Simulation summary

We ran r2SCAN meta-GGA on CsBe2P3O10 (C2/c) and found that its formation energy is -2.63 eV/atom.